DFT results

crystal  symmetry  case  method  remark  result
BaLaPtTe3  No. 63  -  r²SCAN+rVV10  -  electric field gradient (EFG) Vzz at platinum nuclei -12.1 ×10²¹ V/m²; asymmetry parameter η of the Pt EFG tensor 0.42
ErIr3B2  No. 191  Ir-193 Moessbauer spectrometry  DFT (r2SCAN)  -  QS(Ir) 2.77 mm/s; electric field gradient (EFG) Vzz at iridium nuclei 17.3 ×10²¹ V/m²; asymmetry parameter η of the Ir EFG tensor 0.49
Mg3WO6  No. 148  W vacancy (V_W), 3b site (0, 0, 0.5), under growth conditions most favorable to the defect  r²SCAN with HSE06 band edges  -  formation energy at the VBM for charge state +4 2.11 eV; formation energy at the VBM for charge state +3 3.18 eV; formation energy at the VBM for charge state +1 7.30 eV; formation energy at the VBM for charge state -1 11.00 eV; formation energy at the VBM for charge state -2 13.13 eV; formation energy at the VBM for charge state -3 16.40 eV
F-43m AlAs(111)A/Pnma PbBr2(001) junction  -  -  r²SCAN+rVV10 with HSE06 band edges  -  ΔEv (AlAs relative to PbBr2) 2.19 eV; ΔEc (AlAs relative to PbBr2) 0.77 eV
barium zirconium oxide  No. 167  vanadium replacing Zr, growth conditions most conducive to defect formation  r²SCAN with HSE06 band edges  -  formation energy (EF = Eg/2) 0.55 eV
diindium trioxide  No. 62  -  HSE06 + SOC  -  σ/τ (undoped, 900 K) 0.00046 ×10¹⁸ per Ω m s
TaVFe2  No. 123  -  r²SCAN + SOC  -  μ_orb of V (spins ∥ c) -0.013 Bohr magnetons; local orbital moment on Ta for spin quantisation along the a axis 0.005 Bohr magnetons
amorphous Al0.8Si0.2O0.36N0.83 on GaN  -  -  r²SCAN with hybrid band edges  a learned potential made the glass; this method missed its lab check  hole tunneling barrier -0.457 eV
Hg2PuCl8  No. 2  -  r²SCAN+rVV10  -  electric field gradient (EFG) Vzz at mercury nuclei -35.3 ×10²¹ V/m²; asymmetry parameter η of the Hg EFG tensor 0.36; modulus of the mercury nuclear quadrupole coupling e²Qq/h 330 MHz; highest nuclear quadrupole resonance frequency of mercury 169 MHz
O1-nickel(IV) oxide  -  -  r²SCAN+U+rVV10 and r²SCAN+U  -  electron polaron effective mass 0.97 mₑ; polaron effective mass mp* (holes) 3.3 mₑ
I4mm Pb2ZrTiO6(110) [perovskite (100)]/Pnma SrZrO3(010) junction  -  -  r²SCAN+rVV10 with HSE06 band edges  this method missed its lab check  ΔEc (Pb2ZrTiO6 relative to SrZrO3) -1.16 eV
dicopper sulfate  No. 15  calculated at 300 K  DFT (r2SCAN)  -  median group velocity vg of the heat carriers in the most thermally resistive direction 1.0 km s⁻¹
Hf2Cu3Au  No. 99  Au-197 Moessbauer spectrometry  DFT (r2SCAN)  -  QS(Au) -0.41 mm/s; electric field gradient (EFG) Vzz at gold nuclei -3.89 ×10²¹ V/m²; asymmetry parameter η of the Au EFG tensor 0.00
LaBiOS2  No. 129  -  HSE06 + SOC  -  Sa (undoped, 300 K) -272 μV K⁻¹
Sr2Ag3AuSb4  P-4m2  197Au Mössbauer spectrum  r²SCAN+rVV10  -  QS(Au) -0.56 mm/s; electric field gradient (EFG) Vzz at gold nuclei -5.27 ×10²¹ V/m²; asymmetry parameter η of the Au EFG tensor 0.00
SbO2  Pna21  -  DFT (r2SCAN)  -  square root of the per-axis mean-square displacement (MSD) of Sb at 298 K 0.065 Å; square root of the per-axis mean-square displacement (MSD) of O at 298 K 0.081 Å